Computed values

r²SCAN gives the N impurity in a Σ7 [-111](321) symmetric tilt boundary of FCC Ir (interstitial impurity, 1.21 impurity atoms per nm²) a minimum N-Ir distance of 1.99 angstrom, a Bader charge on the nitrogen solute of -0.96 e and a change in grain boundary normal expansion with respect to the clean boundary of 0.08 angstrom.